Computed values

O vacancy near the o-HfO₂(100)/a-SiO₂ interface, 5.0 Å into the amorphous SiO2 from interface 1, total charge 0, reaction: Si-Si + a free H atom → Si• + H-Si, or a bridge of H by LC-ωPBE (remark: one path at one site in one model; an end point may not be fully relaxed; may include a change elsewhere in the stack; the path dips below its end; not checked against measurements) => final-state energy vs. neutral site plus a gas-phase H atom -1.20 eV
O vacancy near the interface of SiO₂ on 4H-SiC, polar (0001)/(000-1) faces, 3.5 Å into the amorphous SiO2 from interface 1, the Si face, (0001), of 4H-SiC against SiO2, total charge 0, reaction: Si-Si + a free H atom → Si• + H-Si, or a bridge of H by RPBE (remark: one path at one site in one model; the products have a lower arrangement; not checked against measurements) => final-state energy vs. neutral site plus a gas-phase H atom -1.27 eV